We ran DFT-r2SCAN on the (0 1 0) surface plane of orthorhombic Si₄C₃Ge (Pmc2₁) (slab thickness = 11.3 Å) and found that its surface energy is 1.57 J/m2.

We ran DFT-PBEsol on the (1 1 0) surface plane of monoclinic MgAu₈Al₂ (C2/m) (slab thickness = 7.7 Å) and found that its surface energy is 1.23 J/m2.

We ran DFT-PBEsol on the (101̄0) surface plane of rhombohedral Pt₃B₂ (R3̄c) (slab thickness = 6.8 Å) and found that its surface energy is 2.02 J/m2.

We ran MS1 on the (1 0 0) surface plane of tetragonal Zr₂AuGe₂ (P4/mbm) (slab thickness = 3.4 Å) (remark: doubtful: it includes the strain energy of another functional's geometry) and found that its surface energy is 1.52 J/m2.

When the (110) surface of Cr4Al (I4/m) (18.1 Å film) is calculated with DFT-HSE06 (remark: doubtful: it includes the strain energy of another functional's geometry), the surface energy is 3.68 J/m2.

We ran HSE12s on the (0 1 0) surface plane of orthorhombic Ca₂LaIr (Pnma) (slab thickness = 9.6 Å) (remark: doubtful: it includes the strain energy of another functional's geometry) and found that its surface energy is 0.53 J/m2.

When the (1 0 0) surface plane of orthorhombic perovskite LuCoO₃ (slab thickness = 8.1 Å) is calculated with CHGNet 0.3.0 (machine-learned potential), the surface energy is 0.79 J/m2.

We ran HSEsol on the (001) surface of La3PSe2 (Immm) (6.4 Å film) (remark: doubtful: it includes the strain energy of another functional's geometry) and found that its surface energy is 0.84 J/m2.

We ran N12 on the (1 0 0) surface plane of tetragonal MgGa₂SiN₄ (I4̄2m) (slab thickness = 4.5 Å) (remark: doubtful: it includes the strain energy of another functional's geometry) and found that its surface energy is 3.15 J/m2.

When the (010) surface of BaCaO2 (Pnma) (5.5 Å film) is calculated with MACE-MPA-0 (machine-learned potential), the surface energy is 0.79 J/m2.

When the (100) surface of TaP (I41md) (5.0 Å film) is calculated with PET-OMAD-S (machine-learned potential), the surface energy is 2.99 J/m2.

When the (101̄0) surface plane of trigonal Mg₂HfPt₃ (P3̄m1) (slab thickness = 7.9 Å) is calculated with mBEEF (remark: doubtful: it includes the strain energy of another functional's geometry), the surface energy is 1.65 J/m2.